{"formula": "Sr2Cu", "sg": "Fm-3m", "xc": "TM", "heat of formation [eV atom⁻¹]": 0.22}
{"formula": "ordered Cd0.2Zn0.8Se0.2Te0.8", "sg": "R3m, rhombohedral", "xc": "HISS", "cell volume per atom [A^3/atom]": 28.5}
{"formula": "Ag2CdGeSeTe3", "sg": "Cm", "case": "+1% uniaxial strain along [100]", "xc": "Hartree-Fock", "calculated minimum vertical band gap [eV]": 6.190}
{"formula": "GeAs4STe6", "sg": "P-3m1, trigonal", "xc": "v2-sregTM", "calculated minimum vertical band gap [eV]": 0.443}
{"formula": "ordered K1.5Na0.5CuAs", "sg": "Pm, monoclinic", "xc": "HSE06", "calculated band gap [eV]": 1.51}
{"formula": "ordered In0.5Al0.5P0.75As0.25", "sg": "Pmm2, orthorhombic", "xc": "PET-OMat-S+D3(BJ) (machine-learned potential)", "cell volume per atom [A^3/atom]": 23.4}
{"formula": "V3P", "sg": "Pm-3n, cubic", "xc": "HISS", "cell volume per atom [A^3/atom]": 11.9}
{"formula": "ordered SrMg0.5Zn0.5", "sg": "R3m, rhombohedral", "xc": "PBEsol", "⟨ρλ⟩ (orientational average) [10⁻¹⁶ Ω m²]": 16.71, "product of resistivity and electron mean free path in the ab plane [10⁻¹⁶ Ω m²]": 15.52, "ρλ figure of merit for c-axis transport [10⁻¹⁶ Ω m²]": 19.73, "Voigt-Reuss-Hill Poisson ratio ν_VRH": 0.379, "longitudinal sound speed in the polycrystalline material [km/s]": 2.801, "transverse sound velocity v_t of the polycrystalline aggregate [km/s]": 1.236}